Mg6NO10H7F4 [P2_1, monoclinic] by HSE06 → computed band gap Eg 4.80 eV
Cu2SCl [P-4m2, tetragonal] by r²SCAN → computed band gap Eg 0.00 eV
AlTi2AsO8 [C222] by HSE06 → computed band gap Eg 4.03 eV
AlSiCN [Pmn2_1, orthorhombic] by HSE06 → computed band gap Eg 3.68 eV
GaAl4As5 [R3m] by r2SCAN+rVV10 → computed band gap Eg 1.75 eV
half-Heusler TiFeTe by DD-r2SCANH with spin-orbit coupling → computed band gap Eg 1.62 eV
TiPt5Mg3Sr3O18 [P312, trigonal] by r²SCAN → computed band gap Eg 2.39 eV
YAl3N4 [Cm] by r2SCAN+rVV10 → computed band gap Eg 2.95 eV
InI [Fm-3m, cubic] by HSE06 → computed band gap Eg 1.53 eV
Ni4ScAs2 [P4_2/mnm, tetragonal] by r²SCAN → computed band gap Eg 0.00 eV
Sc2Cu3Sb3 [Imm2] by HSE06 → computed band gap Eg 0.00 eV
La3N2F3 [C2/m] by r2SCANh → computed band gap Eg 1.98 eV
AgAuAs2Te2 [P-1] by HSE06 → computed band gap Eg 0.52 eV
Ga7N6 [R3m, rhombohedral] by r²SCAN → computed band gap Eg 0.00 eV
CrMg2Sr2H8 [R-3m, rhombohedral] by HSE06 → computed band gap Eg 0.90 eV
Mg5Sn3C2N10 [R-3m, rhombohedral] by DD-r2SCANH with spin-orbit coupling → computed band gap Eg 4.04 eV